Crystal; Case; Theory; Remark; C_Q(¹⁷O) [MHz]; Asymmetry η_Q of the quadrupole coupling tensor
reduced-density amorphous InGaZnO4 (ρ = 4.75 g cm⁻³); "O atom (of a hydroxyl; neighbours Zn at 2.03 Å (which has 4 O), Zn at 2.09 Å (4 O), In at 2.15 Å (5 O); H at 0.980 Å; 0.98 Å from the defect) at interstitial H (charge +1; as a hydroxyl; nearest metals Zn at 2.4 Å, In at 2.5 Å, Zn at 2.8 Å, Zn at 2.9 Å and Ga at 3.2 Å)"; LAK on r2SCAN geometries; "such values missed their lab check; a learned potential made the glass; includes a lasting rearrangement of the glass"; -5.47; 0.66